Simulation summary

| Formula | System | Theory | Remark | Result |
|---|---|---|---|---|
| HCl over fluorinated c-Y2O3(111) (bixbyite, 3.1 F_br per nm²) | 0.52 intact molecules per nm² | ωB97M-V//r2SCAN+rVV10 | not checked against measurements; at best metastable, as a reacted form is lower in r2SCAN+rVV10 | ΔE_ads (negative means binding) -0.40 eV |
| MoOF2 adsorbed on Mo(110) precovered with 10.7 O per nm² | 1.12 nm² cell | r2SCAN+rVV10//rev-vdW-DF2 | the same calculation in rev-vdW-DF2 missed its lab check on clean surfaces; the layer rearranges into a higher form than its reference, and a lower one may exist; an adsorbed state may be short-lived; the layer has a lower arrangement that the search missed | binding energy to the surface (negative if bound) -3.19 eV; shift in adsorption energy vs. the clean surface (positive if weaker) 1.44 eV |
| iPrOH adsorbed on Ge(100)-(2×1), with one Cl on each dimer atom | coverage 0.78 per nm², intact | r2SCAN+rVV10 | not checked against measurements | ΔE_ads (negative means binding) -0.41 eV |
| AlClF2 adsorbed on the Al-terminated RuAl(100) surface | - | optB88-vdW//rev-vdW-DF2 | the same calculation in rev-vdW-DF2 missed its lab check | binding energy to the surface (negative if bound) -2.84 eV; formation energy relative to Al(s), HCl(g), HF(g) and H2(g) -6.66 eV |